a mean-field microkinetic model on optB88-vdW//rev-vdW-DF2 (worse than guessing on published processes) run on thermal ALD of NiSi2 on Si-terminated NiSi2(111) from Ni(tmeda)Cl2, then SiHCl3, then H2, doses: 10 Pa for 2 s then 100 Pa for 10 s then 100 Pa for 10 s, with 5 s purges, tmeda: tetramethylethylenediamine (remark: this model missed its lab check; growth from the precursor alone may be false; the model has no sink for the precursor's carbon, so any that stays limits growth; some by-products' volatility is assumed; saturation is unsure, as dense layers rebuild the surface; self-limited growth, off the film's composition; the amount may depend on the film's assumed reach) finished: net Ni growth per cycle (400 °C) = 9.2 atoms/nm², net Si growth per cycle (400 °C) = 4.6 atoms/nm²
a mean-field microkinetic model on rev-vdW-DF2 (worse than guessing on published processes) run on Ni2Si growth by thermal ALD from alternating pulses of Ni(CO)4 (first) and SiH3Cl (second) on a δ-Ni2Si(100) substrate with Ni termination (cell axes b < a < c), doses: 10 Pa for 2 s then 100 Pa for 10 s, with 5 s purges (remark: this model missed its lab check; growth from the precursor alone may be false; the model has no sink for the precursor's carbon, so any that stays limits growth; saturation is unsure, as dense layers rebuild the surface; unlimited, CVD-like growth from an endless supply of gas, off the film's composition, with solid C favoured) finished: net Ni growth per cycle (100 °C) = 1900 atoms/nm², net Si growth per cycle (100 °C) = 0.00 atoms/nm², net Ni growth per cycle (200 °C) = 57000 atoms/nm², net Si growth per cycle (200 °C) = 0.037 atoms/nm², net Ni growth per cycle (300 °C) = 170000 atoms/nm², net Si growth per cycle (300 °C) = 340000 atoms/nm²
a mean-field microkinetic model on RPBE//rev-vdW-DF2 (worse than guessing on published processes) run on thermally activated (plasma-free) ALD of NiSi on NiSi(111) exposing both Ni and Si, half-cycles in the order NiCl2, Si3H8, doses: 10 Pa for 2 s then 100 Pa for 10 s, with 5 s purges (remark: this model missed its lab check; growth from the precursor alone may be false; some by-products' volatility is assumed; no growth of NiSi; that may be false, as this functional puts deposition too far uphill) finished: net Ni growth per cycle (100 °C) = 0.011 atoms/nm², net Si growth per cycle (100 °C) = 0.0057 atoms/nm²